First-principles data

At the rVV10 level, a 2D form of Hf2STe3 (C2/m, no. 12) (1 layer) shows an E_form of -0.88 eV per atom.
At the HSE06 level, Ni5Ge (Cmmm, no. 65) (remark: doubtful: it includes the strain energy of another functional's geometry) shows an E_form of -0.19 eV per atom.
According to MACE-MPA-0 (machine-learned potential), Al3GaP3Sb (R3m, no. 160) has an E_form of -0.42 eV per atom.
According to LDA, a sheet of MoSSe (Pmma) (1 layer) (remark: doubtful: it includes the strain energy of another functional's geometry) has an E_form of -0.87 eV per atom.
According to vdW-DF-cx, Ta2CSeS (P2/m, no. 10) (remark: doubtful: it includes the strain energy of another functional's geometry) has an E_form of -1.04 eV per atom.
According to r2SCAN, Ni3IrSc2 (R-3m, no. 166) has an E_form of -0.64 eV per atom.
At the r2SCAN level, KYSiS4 (P21) shows an E_form of -1.66 eV per atom.
At the TM level, CuAgBaSb2 (P4/nmm, no. 129) (remark: doubtful: it includes the strain energy of another functional's geometry) shows an E_form of -0.53 eV per atom.
According to r²SCAN+SOC, MgCd2ZnS4 (R3m) (remark: doubtful: it includes the strain energy of another functional's geometry) has an E_form of -1.06 eV per atom.
According to PET-OMAD-S (machine-learned potential), ZnAgY4 (P4/mmm, no. 123) has an E_form of -0.22 eV per atom.
At the PBEsol level, SnAgBa (P213, no. 198) shows an E_form of -0.44 eV per atom.
At the HSE06 level, NiPt2 (I4/mmm, no. 139) (remark: doubtful: it includes the strain energy of another functional's geometry) shows an E_form of -0.30 eV per atom.
At the MACE-MPA-0 (machine-learned potential) level, In4Sb3P (P-43m, no. 215) shows an E_form of -0.13 eV per atom.
According to SCAN+rVV10, Cr10WRe (P-1, no. 2) (remark: doubtful: it includes the strain energy of another functional's geometry) has an E_form of 0.21 eV per atom.
At the LDA level, NiIr7Ge4 (C2/m, no. 12) (remark: doubtful: it includes the strain energy of another functional's geometry) shows an E_form of -0.07 eV per atom.
At the LDA level, RuOsZr8 (P-1, no. 2) (remark: doubtful: it includes the strain energy of another functional's geometry) shows an E_form of -0.23 eV per atom.
According to rev-vdW-DF2, Heusler InAu2Th (remark: doubtful: it includes the strain energy of another functional's geometry) has an E_form of -0.67 eV per atom.
According to HSE06+D3(BJ), Hf2SeSTe2 (C2/m, no. 12) (remark: doubtful: it includes the strain energy of another functional's geometry) has an E_form of -1.30 eV per atom.
At the PBEsol level, Y6Ga2Se9S3 (P1) shows an E_form of -1.63 eV per atom.
At the r²SCAN-L level, AlTaCu10Ag2Rh2 (Fmm2, no. 42) (remark: doubtful: it includes the strain energy of another functional's geometry) shows an E_form of 0.10 eV per atom.
According to r2SCAN, Co4Fe2SiGe3 (Pmm2, no. 25) (remark: doubtful: it includes the strain energy of another functional's geometry) has an E_form of -0.11 eV per atom.
At the SevenNet-l3i5 (machine-learned potential) level, U4N4ICl3 (I4mm, no. 107) shows an E_form of -1.58 eV per atom.
At the r2SCAN level, SnGaCu2La (P4/nmm, no. 129) shows an E_form of -0.51 eV per atom.
According to OFR2, AuAgBa2As2 (P-6m2, no. 187) (remark: doubtful: it includes the strain energy of another functional's geometry) has an E_form of -0.95 eV per atom.